Simulation summary

* F at the Σ5 (210)[001] symmetric tilt grain boundary in fcc Ir, substituting for Ir 0.9 Å from the boundary plane, one solute atom per 0.83 nm²: r2SCAN meta-GGA (remark: this method missed its lab check) energy of the segregated solute minus that of the solute on a substitutional site in bulk Ir -1.41 eV